DFT results

When TiMoGe2Si2 [F222] is calculated with hybrid DFT (HSE06), the density of electronic states g(E) within roughly 0.2 eV on either side of the Fermi level is 0.212 states/eV per atom, the Voigt–Reuss–Hill shear modulus is 120.4 GPa, the Young's modulus (Voigt–Reuss–Hill average) is 290.3 GPa, the Poisson's ratio ν$_{H}$ in the Hill approximation is 0.205, the aggregate compressional wave velocity V$_{P}$ is 7.000 km s⁻¹ and the polycrystalline transverse sound velocity is 4.261 km s⁻¹.